Calculated properties

Crystal	Symmetry	Case	Method	Density of states within about 0.2 eV of the Fermi level [states/eV per atom]
NiCoGeSi(1 0 0)	P21, no. 4	4.5 Å thick film	revPBE	0.613